Calculated properties

| Formula | Space group | Theory | Volume per atom [Å3/atom] |
|---|---|---|---|
| monoclinic AuCs₆H₅ | C2/m, No. 12 | r2SCAN+rVV10 | 33.7 |
| rhombohedral IrPd₃Se₈ | R-3m, No. 166 | r2SCAN+rVV10 | 21.6 |